Crystal	Space group	Case	Functional	Average displacement of first-nearest-neighbor atoms away from the defect site [Å]	Largest displacement magnitude among host-lattice atoms [Å]
monoclinic ordered PbCdS1.5Te0.5	Pm, #6	point defect V_Cd⁰ (next to 3 S and 1 Te), cell size N_atoms = 32	r2SCAN meta-GGA	0.096	0.407